Computed values

crystal & symmetry & theory & colour CIELAB (L*) & colour CIELAB (a*) & colour CIELAB (b*) & colour CIELAB (C*) \\
\hline
CuAg$_8$ & P-31m, trigonal & DFT (r2SCAN) & 96 & 1 & 10 & 10 \\
SrAuAl$_4$Ge$_2$ & R-3m, rhombohedral & DFT (r2SCAN) & 72 & -4 & -4 & 6 \\
Hf3SbS8 & R-3m & r2SCAN+rVV10 & 63 & -1 & -2 & 2 \\
TiTa5W6 & Immm & DFT (r2SCAN) & 74 & 3 & -1 & 3 \\